We ran SG4 on TeO3 (space group Pnna) and found that its energy relative to the R-3c phase is 8.31 meV/atom. We ran r2SCAN+SOC on lutetium sesquiselenide (space group P-3m1) and found that its energy relative to the R-3c phase is 49.24 meV/atom.